Calculated properties

Crystal & Symmetry & Case & Method & Remark & Result \\
\hline
hydrogen interstitial in low-density a-InGaZnO$_{4}$ with a density of 5.53 g cm⁻³ & - & 168-atom sample no. 7, Fermi level at the conduction band minimum, against ½H2 & HISS & a learned potential made the glass; not checked against measurements & formation energy of the energetically most favourable site, charge +1 -0.80 eV; minimum E$_{form}$ over sites (q = -1, non-hydride structures omitted at q = -1) -0.34 eV \\
dangling bond on an N atom bonded to two Si, near Si$_{3}$N$_{4}$/polar-Al$_{0.25}$Ga$_{0.75}$N interfaces & - & 3.3 Å into the amorphous Si3N4 from interface 2, the N face, (000-1), of Al0.25Ga0.75N against Si3N4, total charge 0, reaction: N• + H2 → N-H + H & LC-ωPBE & one path at one site in one model; the released atom ends up bonded, not free; an end point may not be fully relaxed; more than one step, with one saddle converged; not checked against measurements & saddle-point energy relative to the neutral dangling bond and H$_{2}$ at infinite separation 1.15 eV \\
H_i in a-In-Ga-Zn-O (In:Ga:Zn = 1:4:1) & - & 174-atom sample no. 7 & DD-PBE0 + transition-state theory with r2SCAN prefactors & a learned potential made the glass; the activation energy is too high, to judge by measurements & activation energy of the defect diffusion coefficient, charge +1, 100–400 °C 1.24 eV; log10 of the diffusion pre-exponential factor D$_{0}$ in cm²/s, charge state +1, 100 to 400 °C -2.2 \\
Mo2N & I41/amd & Co migration by the vacancy mechanism, on Mo's site, paired with a vacancy of Mo & RPBE on r2SCAN geometries & not checked against measurements; the host's order may not be its lowest; the perfect host can distort, which makes this less sure; the ideal crystal is unstable in this method; a lower path may be missing; activation energies built on it missed their lab check & migration energy for three-dimensional diffusion 2.40 eV; peak energy of the highest impurity–vacancy exchange step, measured from the most strongly bound impurity–vacancy pair 1.05 eV \\
Ru(0001) surface with a 1/4 ML p(2×2) oxygen adlayer in hcp hollow sites & - & surface Ru atom (bonded to 9 Ru, and to S of the adsorbate; 1.2 Å below the adsorbate-free surface's top heavy atom) beside intact adsorbed HexSH, coverage 0.99 per nm² & r2SCAN on r2SCAN+rVV10 geometries & - & ground-state q$_{Bader}$(Ru) 0.04 e; Bader charge of Ru with the core hole (hole charge included) -0.26 e \\
V_O near an interface of ZrO$_{2}$/SiO$_{2}$/Si(001) & - & 0.1 Å into the amorphous SiO2 from interface 1, the upper (001) face of Si against SiO2, at a site bonded to 2 Si & r2SCAN meta-GGA & one site in one model; shallow levels aren't counted & q for all E$_{F}$ within the Si band gap 0.00 e \\
H$_{2}$O/NiSi(010) adsorption system, bare substrate, Pnma axes with b < a and b < c & - & coverage 0.89 per nm², intact & RPA@PBEsol//r2SCAN+rVV10 & not checked against measurements; the thin slab distorts; the surface is metastable, as it has a lower form & binding energy to the surface (negative if bound) -0.51 eV \\
H-saturated 4H-SiC(11$\bar{2}$0) & - & reaction H(g) + H* → H2(g) (abstraction by a radical) at a surface Si atom, 1.07 nm² cell & RPBE//r2SCAN+rVV10 & r2SCAN+rVV10 missed its lab check on barriers; no saddle was found & energetic span of the reaction path, desorption included (largest rise from any state to a later one) 0.00 eV \\